First-principles data

[r2SCAN+rVV10] isolated slab with 8 metal-atom layers built from bulk P42/nmc HfO2 in the (112) orientation, indices for (a, b, c) = (3.6, 3.6, 5.2) Å, 1 HCl(ads) per 36 Å² on each side (remark: not checked against measurements): parent-crystal ΔE vs. bulk monoclinic (P21/c) = 127.8 meV per cation
[harmonic transition-state theory on rev-vdW-DF2] N(CH3)2* + CH3OH* → HN(CH3)2* + CH3O* on W(110) (remark: this method missed its lab check on barriers): log₁₀(k_1/s⁻¹), forward step, per site with θ = 1 for each adsorbed reactant, T = 200 °C = 7.8, log₁₀(k_1/s⁻¹), forward step, per site with θ = 1 for each adsorbed reactant, T = 300 °C = 8.7, log₁₀(k_1/s⁻¹), forward step, per site with θ = 1 for each adsorbed reactant, T = 400 °C = 9.3, log10 of the reverse rate coefficient in s⁻¹ per surface site at 300 °C, for unit coverages of the reacting species = 3.3
[ωB97M-V//r2SCAN+rVV10] NH2 adsorbed on amorphous Si2N2O with 1.7 NH2, 3.4 OH and 3.4 NH per nm², adsorbed without dissociation, 0.85/nm² (remark: not checked against measurements; one small patch, and a learned potential made the glass; the surface is metastable, as it has a lower form; a bond of the surface opens): adsorbate binding energy E_b (more negative = stronger binding) = -1.36 eV
[B2GP-PLYP-D3(BJ)//ωB97X-D3(BJ)] NO⁻ + Fe(CO) fragmentation channel in DEA to gaseous Fe(CO)(NO) (remark: not checked against measurements; the double hybrid and the other functionals disagree; a ground state's spin is unsure): thermochemical reaction threshold ΔE(0 K) = 1.45 eV
[ωB97M-V//r2SCAN+rVV10] SiH2I2 adsorbed on a clean amorphous InGaZnO4 surface, coverage 0.86 per nm², reacted: split into SiH2I (on O) and I (on Zn), 1 I-Si bond opened (remark: not checked against measurements; one small patch, and a learned potential made the glass; other products may be lower): reactive adsorption energy E_ads vs. gas-phase adsorbate (more negative = stronger binding) = -3.40 eV
[DFT-PBEsol] anatase TiO2 with 2 Al for Ti and 1 O vacancy in 8 formula units, lowest arrangement found, (001) film at -2% biaxial strain, space group P-1, the ideal anatase cell's axes a ≤ b (remark: not checked against measurements; the anatase cell is partly reconstructed; functionals give different forms of the anatase cell; an anion lies between two sites, so this means little; its symmetry isn't settled; includes local shifts around the defects): point-charge polarization with formal ionic charges = 0.0 μC cm⁻²
[vdW-DF2] Ta(NtBu)(NEt2)3 adsorbed on Ru(0001), with a quarter layer of O in hcp hollows (2×2), adsorbed without dissociation, 0.57/nm² (remark: not checked against measurements): adsorbate binding energy E_b (more negative = stronger binding) = -1.45 eV
[transition-state theory on ωB97M-V//r2SCAN+rVV10] OH-terminated amorphous SiO2 (4.1 OH nm⁻²), reaction O-H* + HfCp(NMe2)3 → O-Hf(C5H5)(NMe2)2* + HNMe2 (HfCp(NMe2)3 = (cyclopentadienyl)tris(dimethylamido)hafnium) at a full inhibitor layer of 2,2,6,6-tetramethyl-3,5-heptanedione (enol) (bound by Hthd + OH* → C11H19O2* + H2O; 1.4 per nm²), 1.45 nm² surface unit cell, gas-phase pressure of 10 Pa (remark: not checked against measurements; one patch of a glass that a learned potential made; the reference layer relaxed to a lower form; the slab has a lower form; with estimated vibrations): Arrhenius activation energy E_a with the adsorbed state as initial state, T = 250 °C = 1.25 eV, log k (base 10, k in s⁻¹) for the surface reaction from the adsorbed state at 250 °C = -2.5, log10 of the reverse rate constant in s⁻¹ at 250 °C = 7.8, base-10 logarithm of the reactive sticking coefficient, 250 °C = -12.3
[HSE06 on r2SCAN geometries] gallium(III) nitride [P63mc, no. 186], Si on Ga's site at the perfect basal screw dislocation, Burgers vector 1/3⟨11-20⟩, line along ⟨11-20⟩, core structure: shuffle set, in the middle of a six-membered ring, one defect per 12.7 Å of line (remark: not checked against measurements): most stable charge state at the dislocation core with the Fermi level at mid-gap = 1 e, thermodynamically stable defect charge state in bulk, midgap Fermi level = 1 e
[LAK on r2SCAN geometries] amorphous multicomponent oxide with In, Ga and Zn cations in a mole ratio of 1:3:2, Zn atom (bonded to 5 O; to 4 O without the defect; 3.79 Å from the defect) at an O vacancy (charge +2; the missing O was bonded to 1 In, 1 Ga and 1 Zn; nearest metals Zn at 1.7 Å, Ga at 2.0 Å, In at 2.3 Å, Ga at 2.6 Å and Ga at 2.8 Å) (remark: such values missed their lab check; a learned potential made the glass): C_Q(⁶⁷Zn) = 22.1 MHz
[r2SCAN on r2SCAN+rVV10 geometries] bare Cu(111) surface, surface Cu atom (bonded to H and 9 Cu; level with the adsorbate-free surface's top heavy atom; one of 2 alike) beside the adsorbed product of the step SiH4 → SiH3* + H*, surface concentration Γ = 1.14 nm⁻² (remark: the product may have lower forms): net Bader charge of the copper atom in the ground state = 0.07 e, Cu Bader charge (core-hole state, incl. hole charge) = 0.56 e
[r2SCAN+rVV10] m-ZrO2 (001) slab in vacuum (P21/c, 6 cation layers), H2O coverage of 3 per 27 Å² on each side (remark: this method missed its lab check): surface energy γ (mean of both faces, relative to the crystal and free H2O at 0 K) = -0.52 J/m2, total-energy change on adsorption per H2O added to the pristine slab (negative if stabilizing) = -1.312 eV